formula, space group, theory, result, experiment
B4Bi3Hf4, "P-3m1, trigonal", r²SCAN+rVV10, crystallographic density Dx 12.24 g/cm3; energy above the convex hull of competing phases 115 meV/atom; cohesive energy 6.01 eV per atom; total DOS at the Fermi energy 0.43 per eV per atom, -
FeO4Ru, "Cmmm, orthorhombic", r²SCAN+U, crystallographic density Dx 5.82 g/cm3; energy above the convex hull of competing phases -17 meV/atom; total DOS at the Fermi energy 0.13 per eV per atom, -
BaNa5Sb3, "P4/mmm, tetragonal", r²SCAN+rVV10, crystallographic density Dx 3.87 g/cm3; cohesive energy 2.48 eV per atom; total DOS at the Fermi energy 0.042 per eV per atom, -
Fe2O3, "Cm, monoclinic", r²SCAN+U, crystallographic density Dx 4.79 g/cm3; energy above the convex hull of competing phases 69 meV/atom, "Fe2O3 (hematite, R-3c): density = 5.26 g/cm³ (specific gravity)"
ZrTaIr6B2, Fm-3m, DFT (r2SCAN), crystallographic density Dx 17.08 g/cm3; energy above the convex hull of competing phases 357 meV/atom; cohesive energy 7.25 eV per atom; total DOS at the Fermi energy 0.55 per eV per atom, -
RuOF3, Cc, DFT (r2SCAN), crystallographic density Dx 4.72 g/cm3; energy above the convex hull of competing phases -25 meV/atom; cohesive energy 4.06 eV per atom, -
Al2CuHf4, "Cmmm, orthorhombic", DFT (r2SCAN), crystallographic density Dx 10.76 g/cm3; energy above the convex hull of competing phases 24 meV/atom; cohesive energy 5.55 eV per atom; total DOS at the Fermi energy 0.74 per eV per atom, -
Bi3CuLa2Sm3, "P6_3/mcm, hexagonal", DFT (r2SCAN), crystallographic density Dx 8.92 g/cm3; energy above the convex hull of competing phases 57 meV/atom; total DOS at the Fermi energy 0.84 per eV per atom, -
CGe2ThTi2, "P4/mmm, tetragonal", DFT (r2SCAN), crystallographic density Dx 7.88 g/cm3; cohesive energy 5.96 eV per atom; total DOS at the Fermi energy 0.534 per eV per atom, -
CdCl4Tl2, "P4/mmm, tetragonal", r²SCAN+rVV10, crystallographic density Dx 5.04 g/cm3; energy above the convex hull of competing phases 138 meV/atom; cohesive energy 2.81 eV per atom, -
NaMnVF6, P42nm, r²SCAN+U, crystallographic density Dx 3.50 g/cm3; energy above the convex hull of competing phases 0 meV/atom, -
Cl4In2Zn, "P2_1, monoclinic", DFT (PBE), crystallographic density Dx 3.04 g/cm3; energy above the convex hull of competing phases -20 meV/atom; cohesive energy 2.66 eV per atom, -